We ran DFT-LDA on a Mg-on-Zn substitution in monoclinic MnZnS₂ [Cm] (1 in 8) (remark: doubtful: it includes the strain energy of another functional's geometry) and found that its substitutional energy is -1.29 eV.
When a Mg substitutional in hcp elemental lithium (1 in 48) is calculated with DFT-LDA, the substitutional energy is -0.15 eV.
We ran r²SCAN on the trigonal Sn₃CGe₂ (112̄0) surface [P3m1] (6.1 Å film) and found that its calculated band gap Eg is 0.00 eV.
We ran GGA-PBE on the β-disilver telluride (001) surface [P2₁/c] (15.5 Å film) and found that its WF is 4.24 eV.
We ran DFT-LDA on a neutral In-site vacancy (site 1 of 2) in rhombohedral In₂GaAlSb₄ [R3m] (32-atom cell, from the pure elements) (remark: doubtful: it includes the strain energy of another functional's geometry) and found that its defect formation energy is 2.77 eV.
When rhombohedral CoPt₂NiSi₂ [R3m] is calculated with MACE-MPA-0 (machine-learned potential), the c44 is 65.31 GPa.
When the (001) surface of rock-salt PbTe [Fm-3m] (19.3 Å film) is calculated with DFT-LDA, the electron affinity (EA) is 3.98 eV. Experiment gives PbTe (Fm-3m) an electron affinity of 4.6 eV.
We ran RPBE on orthorhombic MoW₂Re [Ama2] and found that its mean atomic volume is 16.1 Å³/atom.
When a two-dimensional structure of hexagonal boron monoarsenide (BAs) [P6₃/mmc] (1 layer) is calculated with DFT-LDA, the calculated band gap Eg is 0.75 eV. Experimentally, bulk BAs (zincblende, F-43m) has a band gap of 1.82 eV.
When a (001)-oriented slab of tricobalt tetraselenide (Co₃Se₄) (about 11 Å thick) is calculated with GGA-PBEsol (remark: doubtful), the total magnetic moment per atom is 0.00 Bohr magnetons per atom.
When the (001) surface of rutile SnO2 [P42/mnm] (6.5 Å film) is calculated with HSE, the calculated direct gap Eg,dir is 2.219 eV. Experiment gives bulk SnO2 (tetragonal, P42/mnm) a band gap of 3.6 eV.
When a two-dimensional structure of monoclinic HfTiSe₄ [C2/m] (2 layers) is calculated with r²SCAN+rVV10, the cleavage energy Ecl is 0.33 J/m².
When the orthorhombic ScZr₃Si₄ (100) surface [Imm2] (9.5 Å film) is calculated with rVV10, the calculated band gap Eg is 0.00 eV.
We ran revTPSS on the orthorhombic InGa₂P₂As (010) surface [Imm2] (8.0 Å film) and found that its ionisation energy is 4.95 eV.
When L10 ZnPd [P4/mmm] is calculated with GGA-PBE, the density of states within about 0.4 eV of the Fermi energy is 0.249 states/eV per atom.
We ran GGA-PBE on the trigonal CoNiAl (112̄0) surface [P3m1] (5.2 Å film) and found that its density of states within about 0.2 eV of the Fermi energy is 1.131 states/eV per atom, its spin polarization near EF is -59.09 % and its maximum site-projected spin moment is 1.613 μB.
We ran r²SCAN on a neutral As vacancy (next to 1 Ga and 3 In) in In3GaP2As2 [P3m1] (32-atom cell) (remark: doubtful) and found that its net spin magnetization integrated over the cell is 0.387 μB and its maximum site-projected spin moment is 0.044 μB.
When tetragonal beryllium monoxide (BeO) [P4₂/mnm] is calculated with HSE, the calculated largest energy gap near the Fermi level is 9.127 eV and the calculated occupied-unoccupied gap is 9.127 eV. Experiment gives BeO (P63mc) a band gap of 10.6 eV.
We ran GGA-PBEsol on orthorhombic InGaAlAs₃ [Imm2] and found that its lattice constant a is 4.101 Å, its lattice parameter b is 4.108 Å, its unit-cell edge length c is 17.46 Å, its density is 4.927 g/cm3, its mean distance to the closest neighbouring atom is 2.491 Å and its separation of the closest pair of atoms is 2.465 Å.
When a two-dimensional structure of Sb₂Se₂S is calculated with HSE03, the calculated band gap Eg is 1.48 eV.
When the (10-11) surface of ilmenite TiFeO3 [R-3] (8.3 Å film) is calculated with r²SCAN, the mean distance to the closest neighbouring atom is 1.866 Å, the extent of the slab's atomic coordinates along the surface normal is 7.692 Å and the separation of the closest pair of atoms is 1.767 Å.
We ran GGA-PBE on a neutral C-site vacancy in rhombohedral AgFeC₂O₆ [R3̄] (30-atom cell) (remark: not the ground state) and found that its calculated largest energy gap near the Fermi level is 0.494 eV and its calculated occupied-unoccupied gap is 0.000 eV.
We ran r²SCAN+rVV10 on the (010) facet of baddeleyite (zirconium(IV) oxide) (10.4 Å film) and found that its electron affinity (EA) is 1.34 eV. Measurements on ZrO2 (phase not stated) find an electron affinity of 2.4 eV.
When orthorhombic titanium orthosilicate (TiSiO₄) [Cmmm] is calculated with GGA-PBE, the lattice constant a is 6.296 Å, the lattice parameter b is 6.360 Å, the unit-cell edge length c is 2.805 Å, the density is 4.138 g/cm3, the mean distance to the closest neighbouring atom is 1.840 Å and the separation of the closest pair of atoms is 1.820 Å.